{"formula": "CoPt3Al4", "sg": "R3", "case": "under 4.5 GPa", "xc": "r2SCAN meta-GGA", "relative volume variation [%]": -2.170}